DFT results

HFeSe2 (Pnnm), Mg substituting for Fe, under +0.8% of biaxial strain in the (001) plane (on the ordered crystal's own axes), 25% Mg / r²SCAN / total spin moment per cell 4.542 Bohr magnetons / largest atomic spin magnetic moment 2.257 Bohr magnetons
ordered MoSe₀.₂₅Te₁.₇₅ (#156), iodine dopant on a tellurium site (site 3 of 7), 1 in every 21 substituted / rev-vdW-DF2 (remark: doubtful: the moment doesn't fit the electron count, so bands are partly filled on this k-mesh) / total spin moment per cell 0.603 Bohr magnetons / largest atomic spin magnetic moment 0.116 Bohr magnetons
MgCdAl4O8 (F-43m), neutral Mg-on-Al antisite, 28-atom cell / DFT-LDA / total spin moment per cell 1 Bohr magnetons / largest atomic spin magnetic moment 0.147 Bohr magnetons
BiBr₃ (#162), tellurium dopant on a bromine site, with 8.33% tellurium / r²SCAN+rVV10 / total spin moment per cell 1 Bohr magnetons / largest atomic spin magnetic moment 0.487 Bohr magnetons
Sr2HfRuO6 (I4/m), Cl substituting for O (6-fold site), 16.7% Cl / GGA-PBEsol / total spin moment per cell 0.922 Bohr magnetons / largest atomic spin magnetic moment 0.523 Bohr magnetons
Al₃P₂As (#156), tellurium dopant on an arsenic site, 1 in every 4 substituted / r²SCAN+D3(BJ)-ATM (remark: doubtful) / total spin moment per cell 0.004 Bohr magnetons / largest atomic spin magnetic moment 0.000 Bohr magnetons
ordered ZnS₀.₆Se₀.₄ (#119), gallium dopant on a zinc site (next to 4 S), 1 in every 25 substituted / r²SCAN (remark: doubtful: the moment doesn't fit the electron count, so bands are partly filled on this k-mesh) / total spin moment per cell 0.750 Bohr magnetons / largest atomic spin magnetic moment 0.175 Bohr magnetons
half-Heusler LuNiSb, neutral antimony-on-nickel antisite defect, 24-atom host supercell / GGA-PBEsol (remark: doubtful) / total spin moment per cell 0.287 Bohr magnetons / largest atomic spin magnetic moment 0.024 Bohr magnetons